{"compound": "C3 N1 Sc2 Ta2", "space_group": "No. 139", "method": "r2SCAN", "formation energy [eV atom⁻¹]": -1.11}
{"compound": "Ge2 Ni1 O5", "space_group": "No. 146", "method": "r2SCAN+U", "formation energy [eV atom⁻¹]": -1.69}
{"compound": "Be4 Hg1 Te5", "space_group": "No. 82", "method": "HSEsol", "formation energy [eV atom⁻¹]": -0.43}
{"compound": "Cu1 Hg3 O4", "space_group": "No. 81", "method": "r2SCAN+U", "formation energy [eV atom⁻¹]": -0.49}
{"compound": "Lu2W2O9", "space_group": "Cmce", "method": "r2SCANh", "formation energy [eV atom⁻¹]": -2.87}
{"compound": "Cs3 In1 Sb2", "space_group": "No. 71", "method": "r2SCAN+rVV10", "formation energy [eV atom⁻¹]": -0.56}
{"compound": "Ca1 Pd4 Sb4 Sr1 Ti2", "space_group": "No. 82", "method": "r2SCAN", "formation energy [eV atom⁻¹]": -0.80}
{"compound": "CaNiO2", "space_group": "R-3m", "method": "r2SCAN+U", "formation energy [eV atom⁻¹]": -2.21}
{"compound": "GaAlN2", "space_group": "R3m", "method": "r2SCAN", "formation energy [eV atom⁻¹]": -1.12}
{"compound": "Gd1 Lu1 O3", "space_group": "No. 73", "method": "r2SCAN", "formation energy [eV atom⁻¹]": -3.78}
{"compound": "Bi1 La2 O2", "space_group": "No. 64", "method": "r2SCAN+rVV10", "formation energy [eV atom⁻¹]": -2.98}
{"compound": "ordered Hg0.5Zn0.5S", "space_group": "No. 122", "method": "HSE06+D3", "formation energy [eV atom⁻¹]": -0.60}
{"compound": "Mn1 O10 V4", "space_group": "No. 5", "method": "r2SCANh", "formation energy [eV atom⁻¹]": -2.55}
{"compound": "YInSiO4", "space_group": "Pnma", "method": "r2SCAN", "formation energy [eV atom⁻¹]": -2.83}
{"compound": "Cs2 Te3", "space_group": "No. 36", "method": "PBEsol", "formation energy [eV atom⁻¹]": -0.75}
{"compound": "Cl1 Er1 S1", "space_group": "No. 59", "method": "r2SCAN+rVV10", "formation energy [eV atom⁻¹]": -2.55}
{"compound": "Mg3 Ni4 O8", "space_group": "No. 1", "method": "r2SCAN+U", "formation energy [eV atom⁻¹]": -1.86}
{"compound": "Ba1 Hf2 O6 Yb1", "space_group": "No. 31", "method": "r2SCAN", "formation energy [eV atom⁻¹]": -3.59}
{"compound": "HfNb3C3N", "space_group": "P4mm", "method": "r2SCAN", "formation energy [eV atom⁻¹]": -0.88}
{"compound": "Sr1 Te4 Y3", "space_group": "No. 166", "method": "r2SCAN+rVV10", "formation energy [eV atom⁻¹]": -1.65}
{"compound": "Pr3HfAs2F7", "space_group": "R3m", "method": "r2SCAN", "formation energy [eV atom⁻¹]": -3.54}
{"compound": "Bi3 Ca7 O2", "space_group": "No. 65", "method": "rev-vdW-DF2", "formation energy [eV atom⁻¹]": -1.60}
{"compound": "Rb2RuAs2", "space_group": "Fd-3m", "method": "r2SCAN", "formation energy [eV atom⁻¹]": -0.13}
{"compound": "Mg2VO3", "space_group": "Fddd", "method": "r2SCAN+U", "formation energy [eV atom⁻¹]": -2.74}